Relaxed structures from a DFT study of Ni(NO) adsorbed on Ni/Si-terminated NiSi(010) (axes b < a < c)

They can include metastable forms and reference structures, such as a clean host or a free molecule. Learned potentials proposed many of the starting structures, and made any amorphous part.

A slab (NNi41OSi40), relaxed in rev-vdW-DF2 with the first 32 atoms held:
83
Lattice="11.2008 0 0 -5.6004 10.3126 0 0 0 22.5" pbc="T T F"
Ni 1.742 0.04 6
Ni 7.342 0.04 6
Si -0.473 0.931 6
Si 5.128 0.931 6
Ni 1.058 2.618 6
Ni 6.659 2.618 6
Si 3.273 3.509 6
Si 8.873 3.509 6
Ni 1.742 5.196 6
Ni 7.343 5.196 6
Si -0.473 6.087 6
Si 5.128 6.087 6
Ni 1.058 7.774 6
Ni 6.659 7.774 6
Si -2.328 8.666 6
Si 3.273 8.666 6
Si 2.328 1.647 7.682
Si 7.928 1.647 7.682
Ni -1.058 2.538 7.682
Ni 4.542 2.538 7.682
Si 0.473 4.225 7.682
Si 6.073 4.225 7.682
Ni -1.742 5.117 7.682
Ni 3.858 5.117 7.682
Si -3.273 6.803 7.682
Si 2.328 6.803 7.682
Ni -1.058 7.695 7.682
Ni 4.542 7.695 7.682
Si 0.473 9.382 7.682
Si 6.073 9.382 7.682
Ni -1.742 10.273 7.682
Ni 3.858 10.273 7.682
Si 5.185 0.904 9.302
Ni 1.034 2.621 9.346
Si 3.218 3.532 9.292
Si 5.135 6.128 9.333
Si -2.345 8.646 9.344
Ni 1.726 0.038 9.386
Ni 7.37 0.056 9.361
Si -0.49 0.938 9.378
Ni 6.688 2.635 9.355
Si 8.883 3.531 9.371
Ni 1.721 5.225 9.364
Ni 7.357 5.212 9.355
Si -0.496 6.072 9.395
Ni 1.049 7.779 9.361
Ni 6.662 7.792 9.368
Si 3.28 8.689 9.373
Ni 4.546 2.526 10.815
Ni 3.84 5.143 10.941
Si 2.418 1.667 10.964
Si 0.504 4.157 11.026
Si 6.006 4.268 10.962
Ni 4.511 7.722 11.047
Si 0.453 9.386 11.009
Ni -1.724 10.243 10.954
Ni 9.513 0.025 11.134
Si 7.893 1.651 11.084
Ni -1.109 2.535 11.056
Ni -1.729 5.088 11.124
Si -3.258 6.765 11.054
Si 2.317 6.813 11.063
Ni -1.075 7.683 11.052
Si 6.058 9.382 11.076
Ni 1.798 0.117 12.528
Ni 6.389 2.671 12.523
Ni 7.251 0.095 12.584
Ni 1.416 2.654 12.65
Ni 1.815 5.13 12.556
Ni 7.242 5.21 12.571
Ni 6.643 7.772 12.561
Ni 1.063 7.864 12.586
Si 3.158 8.697 12.649
Si 5.076 0.85 12.679
Si 3.565 3.507 12.685
Si 5.117 6.033 12.685
Si -0.35 6.188 12.743
Si -2.438 8.639 12.665
Si -0.278 1.085 12.771
Si 8.519 3.366 12.83
Ni -0.432 4.029 13.154
N 9.652 2.815 14.063
O 9.985 1.399 14.172

A slab (NNi41OSi40), relaxed in rev-vdW-DF2 with the first 32 atoms held:
83
Lattice="11.2008 0 0 -5.6004 10.3126 0 0 0 22.5" pbc="T T F"
Ni 1.742 0.04 6
Ni 7.342 0.04 6
Si -0.473 0.931 6
Si 5.128 0.931 6
Ni 1.058 2.618 6
Ni 6.659 2.618 6
Si 3.273 3.509 6
Si 8.873 3.509 6
Ni 1.742 5.196 6
Ni 7.343 5.196 6
Si -0.473 6.087 6
Si 5.128 6.087 6
Ni 1.058 7.774 6
Ni 6.659 7.774 6
Si -2.328 8.666 6
Si 3.273 8.666 6
Si 2.328 1.647 7.682
Si 7.928 1.647 7.682
Ni -1.058 2.538 7.682
Ni 4.542 2.538 7.682
Si 0.473 4.225 7.682
Si 6.073 4.225 7.682
Ni -1.742 5.117 7.682
Ni 3.858 5.117 7.682
Si -3.273 6.803 7.682
Si 2.328 6.803 7.682
Ni -1.058 7.695 7.682
Ni 4.542 7.695 7.682
Si 0.473 9.382 7.682
Si 6.073 9.382 7.682
Ni -1.742 10.273 7.682
Ni 3.858 10.273 7.682
Si 5.163 0.926 9.325
Ni 1.036 2.626 9.338
Si 3.236 3.522 9.315
Si 5.134 6.097 9.338
Ni 1.044 7.782 9.347
Ni 6.656 7.777 9.335
Si -2.344 8.667 9.338
Si 3.254 8.694 9.342
Ni 1.733 0.055 9.383
Ni 7.362 0.061 9.358
Si -0.492 0.94 9.377
Ni 6.681 2.634 9.382
Si 8.884 3.521 9.373
Ni 1.72 5.209 9.384
Ni 7.349 5.201 9.367
Si -0.481 6.074 9.376
Ni 4.531 2.529 10.923
Si 2.368 1.689 11.015
Si 5.996 4.264 11.004
Ni 3.833 5.143 10.984
Si -3.266 6.808 11.04
Si 2.31 6.821 11.048
Ni -1.076 7.696 11.022
Ni 4.504 7.717 10.973
Si 6.059 9.345 10.999
Si 0.461 9.382 11.015
Ni -1.72 10.262 10.982
Si 7.916 1.623 11.095
Ni -1.099 2.508 11.06
Si 0.512 4.13 11.074
Ni -1.743 5.12 11.083
Ni 3.898 10.3 11.132
Ni 1.781 0.048 12.472
Ni 6.495 2.652 12.521
Ni 7.294 0.048 12.596
Si 3.318 3.487 12.644
Ni 1.769 5.204 12.58
Ni 7.177 5.308 12.57
Ni 6.637 7.821 12.571
Ni 1.076 7.852 12.596
Si 5.145 0.853 12.672
Si 8.53 3.536 12.659
Si -0.389 6.206 12.723
Si 5.049 6.151 12.7
Si -2.397 8.626 12.688
Si 3.214 8.63 12.694
Si -0.325 0.81 12.78
Ni 1.213 2.553 12.767
Ni -0.631 4.018 13.179
N -0.061 2.576 14.146
O 10.325 1.37 14.293

A slab (NNi41OSi40), relaxed in rev-vdW-DF2 with the first 32 atoms held:
83
Lattice="11.2008 0 0 -5.6004 10.3126 0 0 0 22.5" pbc="T T F"
Ni 1.742 0.04 6
Ni 7.342 0.04 6
Si -0.473 0.931 6
Si 5.128 0.931 6
Ni 1.058 2.618 6
Ni 6.659 2.618 6
Si 3.273 3.509 6
Si 8.873 3.509 6
Ni 1.742 5.196 6
Ni 7.343 5.196 6
Si -0.473 6.087 6
Si 5.128 6.087 6
Ni 1.058 7.774 6
Ni 6.659 7.774 6
Si -2.328 8.666 6
Si 3.273 8.666 6
Si 2.328 1.647 7.682
Si 7.928 1.647 7.682
Ni -1.058 2.538 7.682
Ni 4.542 2.538 7.682
Si 0.473 4.225 7.682
Si 6.073 4.225 7.682
Ni -1.742 5.117 7.682
Ni 3.858 5.117 7.682
Si -3.273 6.803 7.682
Si 2.328 6.803 7.682
Ni -1.058 7.695 7.682
Ni 4.542 7.695 7.682
Si 0.473 9.382 7.682
Si 6.073 9.382 7.682
Ni -1.742 10.273 7.682
Ni 3.858 10.273 7.682
Si -0.452 0.984 9.321
Si 5.186 6.057 9.303
Ni 1.015 7.771 9.337
Ni 6.688 7.789 9.349
Si -2.327 8.684 9.347
Si 3.195 8.685 9.271
Ni 1.766 0.055 9.358
Ni 7.315 0.07 9.359
Si 5.107 0.917 9.396
Ni 1.071 2.636 9.38
Ni 6.647 2.627 9.358
Si 3.264 3.481 9.354
Si 8.888 3.55 9.384
Ni 1.722 5.19 9.388
Ni 7.366 5.212 9.371
Si -0.512 6.086 9.403
Ni 4.522 7.686 10.776
Ni 3.865 5.089 10.944
Si 6.002 9.422 10.941
Ni 3.844 10.305 10.886
Si 7.918 1.664 11.047
Si 6.052 4.212 11.027
Si 2.403 6.849 10.958
Ni -1.153 7.694 11.022
Si 2.352 1.579 11.072
Ni 4.528 2.505 11.084
Ni -1.095 2.576 11.058
Si 0.474 4.223 11.085
Si -3.347 6.813 11.108
Si 0.564 9.26 11.055
Ni -1.702 10.227 11.118
Ni -1.672 5.2 11.216
Ni 1.825 5.304 12.528
Ni 6.267 7.863 12.543
Ni 1.614 0.03 12.594
Ni 1.025 2.585 12.553
Ni 6.668 2.674 12.603
Si 3.136 3.473 12.65
Ni 7.236 5.249 12.603
Ni 1.88 10.308 12.564
Si 10.673 0.85 12.695
Si 5.299 0.939 12.738
Si 8.752 3.543 12.672
Si 5.054 5.975 12.68
Ni 1.592 7.858 12.725
Si 3.748 8.748 12.736
Si -0.221 6.294 12.792
Si -2.738 8.471 12.886
Ni -0.495 9.038 13.09
N -0.867 7.402 14.031
O -2.326 7.434 14.194

A slab (NNi41OSi40), relaxed in rev-vdW-DF2 with the first 32 atoms held:
83
Lattice="11.2008 0 0 -5.6004 10.3126 0 0 0 22.5" pbc="T T F"
Ni 1.742 0.04 6
Ni 7.342 0.04 6
Si -0.473 0.931 6
Si 5.128 0.931 6
Ni 1.058 2.618 6
Ni 6.659 2.618 6
Si 3.273 3.509 6
Si 8.873 3.509 6
Ni 1.742 5.196 6
Ni 7.343 5.196 6
Si -0.473 6.087 6
Si 5.128 6.087 6
Ni 1.058 7.774 6
Ni 6.659 7.774 6
Si -2.328 8.666 6
Si 3.273 8.666 6
Si 2.328 1.647 7.682
Si 7.928 1.647 7.682
Ni -1.058 2.538 7.682
Ni 4.542 2.538 7.682
Si 0.473 4.225 7.682
Si 6.073 4.225 7.682
Ni -1.742 5.117 7.682
Ni 3.858 5.117 7.682
Si -3.273 6.803 7.682
Si 2.328 6.803 7.682
Ni -1.058 7.695 7.682
Ni 4.542 7.695 7.682
Si 0.473 9.382 7.682
Si 6.073 9.382 7.682
Ni -1.742 10.273 7.682
Ni 3.858 10.273 7.682
Si 3.253 3.522 9.33
Si 8.856 3.518 9.337
Ni 7.352 5.215 9.339
Si 5.142 6.089 9.34
Si 3.25 8.67 9.341
Ni 1.744 0.041 9.371
Ni 7.336 0.049 9.382
Si -0.474 0.943 9.352
Si 5.132 0.907 9.374
Ni 1.057 2.626 9.356
Ni 6.649 2.628 9.353
Ni 1.745 5.217 9.356
Si -0.471 6.117 9.351
Ni 1.054 7.782 9.352
Ni 6.665 7.79 9.37
Si -2.311 8.674 9.383
Si 2.364 1.644 11.03
Ni -1.091 2.565 11.012
Ni 4.544 2.557 10.977
Si 0.483 4.214 11.011
Si 6.076 4.246 11.013
Ni -1.72 5.128 11.003
Ni 3.879 5.108 11.017
Ni 4.513 7.68 10.982
Si 0.497 9.3 11.047
Si 6.013 9.394 11.019
Ni 3.83 10.298 11.021
Si 7.915 1.673 11.057
Si -3.279 6.794 11.052
Si 2.32 6.813 11.074
Ni -1.09 7.657 11.105
Ni -1.717 10.262 11.085
Ni 6.551 7.8 12.541
Ni 1.65 0.116 12.559
Ni 7.328 0.069 12.571
Ni 1.064 2.649 12.553
Ni 6.702 2.732 12.595
Ni 1.79 5.175 12.578
Ni 7.328 5.239 12.593
Si -0.468 0.962 12.671
Si 3.241 3.417 12.716
Si 8.853 3.532 12.713
Si -0.342 5.914 12.686
Si 5.16 6.026 12.686
Si -2.596 8.64 12.724
Si 3.282 8.658 12.661
Si 5.104 1.208 12.806
Ni 1.161 7.726 12.872
Ni -0.564 9.357 13.201
N 0.347 8.407 14.432
O 0.566 8.384 15.599

A slab (NNi41OSi40), relaxed in rev-vdW-DF2 with the first 32 atoms held:
83
Lattice="11.2008 0 0 -5.6004 10.3126 0 0 0 22.5" pbc="T T F"
Ni 1.742 0.04 6
Ni 7.342 0.04 6
Si -0.473 0.931 6
Si 5.128 0.931 6
Ni 1.058 2.618 6
Ni 6.659 2.618 6
Si 3.273 3.509 6
Si 8.873 3.509 6
Ni 1.742 5.196 6
Ni 7.343 5.196 6
Si -0.473 6.087 6
Si 5.128 6.087 6
Ni 1.058 7.774 6
Ni 6.659 7.774 6
Si -2.328 8.666 6
Si 3.273 8.666 6
Si 2.328 1.647 7.682
Si 7.928 1.647 7.682
Ni -1.058 2.538 7.682
Ni 4.542 2.538 7.682
Si 0.473 4.225 7.682
Si 6.073 4.225 7.682
Ni -1.742 5.117 7.682
Ni 3.858 5.117 7.682
Si -3.273 6.803 7.682
Si 2.328 6.803 7.682
Ni -1.058 7.695 7.682
Ni 4.542 7.695 7.682
Si 0.473 9.382 7.682
Si 6.073 9.382 7.682
Ni -1.742 10.273 7.682
Ni 3.858 10.273 7.682
Ni 7.346 0.055 9.337
Si -0.441 0.917 9.332
Si 8.855 3.562 9.333
Ni 1.049 7.786 9.334
Ni 6.66 7.764 9.334
Si -2.352 8.691 9.322
Si 3.252 8.673 9.334
Ni 1.754 0.059 9.376
Si 5.104 0.949 9.384
Ni 1.068 2.633 9.358
Ni 6.648 2.634 9.4
Si 3.265 3.51 9.365
Ni 1.744 5.211 9.372
Ni 7.324 5.207 9.379
Si -0.471 6.063 9.374
Si 5.118 6.079 9.35
Ni -1.083 2.526 10.851
Ni -1.061 7.72 10.919
Si 7.99 1.615 10.993
Si 0.445 4.251 11.039
Ni 3.827 5.131 11.05
Si -3.243 6.803 11.042
Si 2.326 6.839 11.042
Ni 4.522 7.678 10.969
Si 6.069 9.329 10.978
Si 0.468 9.395 11.004
Ni 3.921 10.268 11.047
Si 2.292 1.641 11.09
Ni 4.477 2.544 11.097
Si 6.011 4.247 11.053
Ni -1.7 5.109 11.111
Ni -1.737 10.265 11.09
Ni 7.381 0.071 12.54
Ni 6.671 2.63 12.473
Ni 1.696 0.001 12.556
Ni 0.895 2.601 12.599
Ni 7.349 5.218 12.576
Ni 1.664 5.311 12.588
Ni 6.639 7.804 12.567
Ni 1.134 7.912 12.583
Si 5.255 0.89 12.66
Si 8.772 3.387 12.669
Si 3.037 3.533 12.65
Si 5.2 6.066 12.674
Si -2.383 8.561 12.742
Si 3.304 8.657 12.699
Si 10.755 0.627 12.885
Si -0.68 6.641 12.936
N -0.955 2.615 13.399
Ni -0.54 4.543 13.369
O 10.02 1.34 14.243
